First-principles data

Task: estimate the r2SCAN+rVV10 with HSE06 band edges result for tetragonal MgF₂(100) deposited on tetragonal TeO₂(101).
Answer: valence offset (film less substrate) -3.93 eV and conduction offset (film less substrate) 1.58 eV

Task: estimate the r2SCAN+rVV10 with HSE06 band edges result for tetragonal BaTiO₃(110) deposited on cubic ZnSe(110).
Answer: valence offset (film less substrate) -2.60 eV and conduction offset (film less substrate) -1.65 eV

Q: What does r2SCAN+rVV10 with HSE06 band edges give for trigonal PtS₂(0001) deposited on tetragonal LaOBr(001)?
A: The valence offset (film less substrate) is 1.85 eV and the conduction offset (film less substrate) is -1.97 eV.

Task: estimate the r2SCAN+rVV10 with HSE06 band edges result for tetragonal HgCdTe₂(001) [zincblende (100)] deposited on tetragonal FeF₂(001).
Answer: valence offset (film less substrate) 0.71 eV and conduction offset (film less substrate) -2.57 eV

Task: estimate the r2SCAN+rVV10 with HSE06 band edges result for R3m MoS2(0001) on Cmcm CaPtO3(010).
Answer: valence offset (film less substrate) -0.07 eV and conduction offset (film less substrate) -1.77 eV

Q: What does r2SCAN+rVV10 with HSE06 band edges give for tetragonal CuInS₂(110) deposited on tetragonal Ga₂AsP(112) [zincblende (110)], fit 2 (remark: not checked against measurements)?
A: The valence offset (film less substrate) is -0.38 eV and the conduction offset (film less substrate) is -0.95 eV.

Task: estimate the DFT-HSE06 result for cubic GaSb(100) deposited on tetragonal InGaSb₂(001) [zincblende (100)], fit 4 (remark: not checked against measurements).
Answer: valence offset (film less substrate) -0.12 eV and conduction offset (film less substrate) 0.42 eV

Q: What does r2SCAN+rVV10 with HSE06 band edges give for rhombohedral Tl₂O(0001) deposited on trigonal HfS₂(0001)?
A: The valence offset (film less substrate) is 1.19 eV and the conduction offset (film less substrate) is 0.30 eV.

Task: estimate the r2SCAN+rVV10 with HSE06 band edges result for tetragonal AgLaOS(001) deposited on orthorhombic Sr₂PdO₃(001).
Answer: valence offset (film less substrate) 0.33 eV and conduction offset (film less substrate) 0.69 eV

Q: What does r2SCAN+rVV10 with HSE06 band edges give for monoclinic MgWO₄(010) deposited on tetragonal TeO₂(101)?
A: The valence offset (film less substrate) is -0.28 eV and the conduction offset (film less substrate) is 0.40 eV.

Task: estimate the r2SCAN+rVV10 with HSE06 band edges result for rhombohedral Ba₃W₂O₉(112̄0) deposited on orthorhombic InI(010).
Answer: valence offset (film less substrate) -2.30 eV and conduction offset (film less substrate) 1.20 eV

Q: What does r2SCAN+rVV10 with HSE06 band edges give for orthorhombic PdS₂(001) deposited on cubic ZnSe(100)?
A: The valence offset (film less substrate) is -0.09 eV and the conduction offset (film less substrate) is -1.53 eV.

Task: estimate the r2SCAN+rVV10 with HSE06 band edges result for orthorhombic SiSe₂(100) deposited on monoclinic AlGa₃N₄(010) [wurtzite (11-20)].
Answer: valence offset (film less substrate) -0.18 eV and conduction offset (film less substrate) -1.26 eV

Q: What does r2SCAN+rVV10 give for tetragonal AlInP₂(100) [zincblende (110)] deposited on tetragonal AlGaAs₂(112) [zincblende (110)], fit 4 (remark: not checked against measurements)?
A: The valence offset (film less substrate) is -0.35 eV and the conduction offset (film less substrate) is 0.08 eV.

Task: estimate the r2SCAN+rVV10 with HSE06 band edges result for wolframite-type NiWO₄(120) deposited on orthorhombic PbO(100).
Answer: valence offset (film less substrate) -1.86 eV and conduction offset (film less substrate) -0.87 eV

Task: estimate the r2SCAN+rVV10 result for tetragonal MgSiAs₂(001) deposited on cubic CdS(100), fit 2 (remark: not checked against measurements).
Answer: valence offset (film less substrate) 0.79 eV and conduction offset (film less substrate) 0.72 eV